Calculations on an O vacancy with Mg in place of Hf beside it near the interface of monoclinic HfO2(001) on amorphous SiO2 (0.2 Å into the monoclinic HfO2 from interface 1) with TASK (remark: one site in one model; a metastable level in HSE06; a nearby site is lower; a lower state of another sort isn't counted; the same calculation in HSE06 missed its lab check) yield a (+1/0) charge transition level above the VBM of monoclinic HfO2 of 0.56 eV and a (0/-1) charge transition level above the VBM of monoclinic HfO2 of 3.88 eV.